DFT results

DD-PBE0 on HSE06 geometries predicts that the Hf$_\text{Al}$-Hf$_\text{Al}$ associate in sapphire (aluminium oxide) (charge -1, spin 1/2, about Ci symmetry, nucleus: Al with 6 O at 1.83 to 1.99 Å, 3.23 Å from the atom with the most spin, mean of 2 alike) (remark: the isotropic part lacks core polarization) has an isotropic ²⁷Al hyperfine coupling a of 18.8 MHz and an axial ²⁷Al hyperfine coupling b (A∥ = a + 2b) of 0.41 MHz. DD-PBE0 on HSE06 geometries predicts that the B$_\text{Al}$-N$_\text{i}$ associate in w-aluminium nitride (charge +1, spin 1, about Cs symmetry, nucleus: Al with 4 N at 1.84 to 2.02 Å, 2.02 Å from the atom with the most spin) (remark: the ground state is unsure; the isotropic part lacks core polarization) has an isotropic ²⁷Al hyperfine coupling a of 2.86 MHz and an axial ²⁷Al hyperfine coupling b (A∥ = a + 2b) of 2.23 MHz.